First-principles data

Within RPBE//rev-vdW-DF2, MoO2Br2 adsorbed on Mo(321) precovered with 5.4 Si per nm² (1.11 nm² cell) (remark: the same calculation in rev-vdW-DF2 missed its lab check on clean surfaces; it may split as it lands; an adsorbed state may be short-lived) is found to have a ΔE_ads relative to the clean surface (positive = weaker adsorption) of 2.46 eV. gaseous Mo(OC6H5)(N(CH3)2)3 was studied in PW6B95-D3(BJ)//ωB97X-D3(BJ), where its singlet–triplet energy difference (triplet minus singlet) equals 24.3 kJ mol⁻¹.